Computed values

formula  system  functional  result
isolated neutral S–Ru atom pair  lowest unrestricted SCF solution located  scalar-relativistic r2SCAN  expectation value of S² (1.2 Å apart) 2.01; expectation value of S² (1.3 Å apart) 0.00; expectation value of S² (1.4 Å apart) 0.00; expectation value of S² (1.5 Å apart) 0.00; expectation value of S² (1.6 Å apart) 6.01; expectation value of S² (1.8 Å apart) 6.01
isolated neutral V–Zn atom pair  lowest unrestricted SCF solution located  scalar-relativistic r2SCAN  expectation value of S² (0.6 Å apart) 3.77; expectation value of S² (0.7 Å apart) 3.77; expectation value of S² (0.8 Å apart) 3.77; expectation value of S² (0.9 Å apart) 3.77; expectation value of S² (1 Å apart) 3.76; expectation value of S² (1.1 Å apart) 8.76
isolated neutral Ca–Br atom pair  lowest unrestricted SCF solution located  scalar-relativistic r2SCAN  expectation value of S² (1.2 Å apart) 0.90; expectation value of S² (1.3 Å apart) 0.76; expectation value of S² (1.4 Å apart) 0.76; expectation value of S² (1.5 Å apart) 0.75; expectation value of S² (1.6 Å apart) 0.75; expectation value of S² (1.8 Å apart) 0.75
isolated neutral H–Nb atom pair  lowest unrestricted SCF solution located  scalar-relativistic r2SCAN  expectation value of S² (0.6 Å apart) 6.00; expectation value of S² (0.7 Å apart) 6.00; expectation value of S² (0.8 Å apart) 6.00; expectation value of S² (0.9 Å apart) 6.00; expectation value of S² (1 Å apart) 6.00; expectation value of S² (1.1 Å apart) 6.00
isolated neutral C–Ar atom pair  lowest unrestricted SCF solution located  scalar-relativistic r2SCAN  expectation value of S² (1.4 Å apart) 2.02; expectation value of S² (1.5 Å apart) 2.02; expectation value of S² (1.6 Å apart) 2.02; expectation value of S² (1.8 Å apart) 2.02; expectation value of S² (2 Å apart) 2.01; expectation value of S² (2.2 Å apart) 2.01
isolated neutral P–Cr atom pair  lowest unrestricted SCF solution located  scalar-relativistic r2SCAN  expectation value of S² (0.2 Å apart) 0.77; expectation value of S² (0.25 Å apart) 0.80; expectation value of S² (0.3 Å apart) 0.75; expectation value of S² (0.35 Å apart) 0.75; expectation value of S² (0.4 Å apart) 0.75; expectation value of S² (0.45 Å apart) 0.76
isolated neutral S–Hg atom pair  lowest unrestricted SCF solution located  scalar-relativistic r2SCAN  expectation value of S² (1.3 Å apart) 0.00; expectation value of S² (1.4 Å apart) 0.00; expectation value of S² (1.5 Å apart) 0.00; expectation value of S² (1.6 Å apart) 0.00; expectation value of S² (1.8 Å apart) 0.00; expectation value of S² (2 Å apart) 0.00
an isolated pair of neutral P and Xe atoms  lowest electronic state found, spin-unrestricted  scalar-relativistic r2SCAN  expectation value of S² (3.25 Å apart) 3.75; expectation value of S² (3.5 Å apart) 3.75; expectation value of S² (3.75 Å apart) 3.75
isolated P⁰–P⁰ atom pair  lowest unrestricted SCF solution located  scalar-relativistic r2SCAN  expectation value of S² (0.125 Å apart) 0.00; expectation value of S² (0.15 Å apart) 0.00; expectation value of S² (0.2 Å apart) 0.00; expectation value of S² (0.25 Å apart) 0.00; expectation value of S² (0.3 Å apart) 2.01; expectation value of S² (0.35 Å apart) 2.01
isolated neutral Cu–Br atom pair  lowest unrestricted SCF solution located  scalar-relativistic r2SCAN  expectation value of S² (0.25 Å apart) 2.00; expectation value of S² (0.3 Å apart) 0.00; expectation value of S² (0.35 Å apart) 0.00; expectation value of S² (0.4 Å apart) 0.00; expectation value of S² (0.45 Å apart) 6.00; expectation value of S² (0.5 Å apart) 2.01
isolated neutral P–Rh atom pair  lowest unrestricted SCF solution located  scalar-relativistic r2SCAN  expectation value of S² (0.5 Å apart) 2.01; expectation value of S² (0.6 Å apart) 0.00; expectation value of S² (0.7 Å apart) 2.01; expectation value of S² (0.8 Å apart) 2.02; expectation value of S² (0.9 Å apart) 2.03; expectation value of S² (1 Å apart) 2.02
an isolated pair of neutral F and Lu atoms  lowest electronic state found, spin-unrestricted  scalar-relativistic r2SCAN  expectation value of S² (1.1 Å apart) 0.00; expectation value of S² (1.2 Å apart) 0.00; expectation value of S² (1.3 Å apart) 0.00; expectation value of S² (1.4 Å apart) 0.00; expectation value of S² (1.5 Å apart) 0.00; expectation value of S² (1.6 Å apart) 0.00
an isolated pair of neutral K and V atoms  lowest electronic state found, spin-unrestricted  scalar-relativistic r2SCAN  expectation value of S² (0.2 Å apart) 0.00; expectation value of S² (0.25 Å apart) 2.02; expectation value of S² (0.3 Å apart) 2.01; expectation value of S² (0.35 Å apart) 2.01; expectation value of S² (0.4 Å apart) 0.00; expectation value of S² (0.45 Å apart) 0.00
isolated neutral F–Mn atom pair  lowest unrestricted SCF solution located  scalar-relativistic r2SCAN  expectation value of S² (0.125 Å apart) 2.08; expectation value of S² (0.15 Å apart) 2.36; expectation value of S² (0.2 Å apart) 2.01; expectation value of S² (0.25 Å apart) 2.03; expectation value of S² (0.3 Å apart) 2.07; expectation value of S² (0.35 Å apart) 2.10
isolated neutral Pd–Au atom pair  lowest unrestricted SCF solution located  scalar-relativistic r2SCAN  expectation value of S² (0.9 Å apart) 0.77; expectation value of S² (1 Å apart) 0.76; expectation value of S² (1.1 Å apart) 8.76; expectation value of S² (1.2 Å apart) 8.76; expectation value of S² (1.3 Å apart) 1.44; expectation value of S² (1.4 Å apart) 0.84
isolated neutral Pt–Bi atom pair  lowest unrestricted SCF solution located  scalar-relativistic r2SCAN  expectation value of S² (1 Å apart) 0.75; expectation value of S² (1.1 Å apart) 0.76; expectation value of S² (1.2 Å apart) 0.76; expectation value of S² (1.3 Å apart) 3.76; expectation value of S² (1.4 Å apart) 3.76; expectation value of S² (1.5 Å apart) 0.76
isolated neutral Sb–Re atom pair  lowest unrestricted SCF solution located  scalar-relativistic r2SCAN  expectation value of S² (0.9 Å apart) 0.00; expectation value of S² (1 Å apart) 0.00; expectation value of S² (1.1 Å apart) 0.00; expectation value of S² (1.2 Å apart) 0.00; expectation value of S² (1.3 Å apart) 0.00; expectation value of S² (1.4 Å apart) 0.00
isolated neutral Ru–Pd atom pair  lowest unrestricted SCF solution located  scalar-relativistic r2SCAN  expectation value of S² (0.35 Å apart) 6.01; expectation value of S² (0.4 Å apart) 2.02; expectation value of S² (0.45 Å apart) 2.02; expectation value of S² (0.5 Å apart) 6.15; expectation value of S² (0.6 Å apart) 2.54; expectation value of S² (0.7 Å apart) 2.09
an isolated pair of neutral Se atoms  lowest electronic state found, spin-unrestricted  scalar-relativistic r2SCAN  expectation value of S² (0.6 Å apart) 6.01; expectation value of S² (0.7 Å apart) 2.02; expectation value of S² (0.8 Å apart) 2.01; expectation value of S² (0.9 Å apart) 2.01; expectation value of S² (1 Å apart) 2.01; expectation value of S² (1.1 Å apart) 2.01
isolated neutral S–Zr atom pair  lowest unrestricted SCF solution located  scalar-relativistic r2SCAN  expectation value of S² (0.2 Å apart) 0.00; expectation value of S² (0.25 Å apart) 0.00; expectation value of S² (0.3 Å apart) 0.00; expectation value of S² (0.35 Å apart) 0.00; expectation value of S² (0.4 Å apart) 2.00; expectation value of S² (0.45 Å apart) 0.00
isolated neutral N–Te atom pair  lowest unrestricted SCF solution located  scalar-relativistic r2SCAN  expectation value of S² (0.15 Å apart) 0.75; expectation value of S² (0.2 Å apart) 0.75; expectation value of S² (0.25 Å apart) 0.76; expectation value of S² (0.3 Å apart) 0.76; expectation value of S² (0.35 Å apart) 0.76; expectation value of S² (0.4 Å apart) 3.76
isolated neutral Co–Sr atom pair  lowest unrestricted SCF solution located  scalar-relativistic r2SCAN  expectation value of S² (0.6 Å apart) 0.97; expectation value of S² (0.7 Å apart) 0.78; expectation value of S² (0.8 Å apart) 0.76; expectation value of S² (0.9 Å apart) 0.75; expectation value of S² (1 Å apart) 0.75; expectation value of S² (1.1 Å apart) 0.75
an isolated pair of neutral Se and Cd atoms  lowest electronic state found, spin-unrestricted  scalar-relativistic r2SCAN  expectation value of S² (1.3 Å apart) 0.00; expectation value of S² (1.4 Å apart) 0.00; expectation value of S² (1.5 Å apart) 0.00; expectation value of S² (1.6 Å apart) 0.00; expectation value of S² (1.8 Å apart) 0.00; expectation value of S² (2 Å apart) 0.00
isolated neutral Cr–Mo atom pair  lowest unrestricted SCF solution located  scalar-relativistic r2SCAN  expectation value of S² (0.6 Å apart) 2.00; expectation value of S² (0.7 Å apart) 0.00; expectation value of S² (0.8 Å apart) 0.00; expectation value of S² (0.9 Å apart) 0.00; expectation value of S² (1 Å apart) 0.00; expectation value of S² (1.1 Å apart) 0.00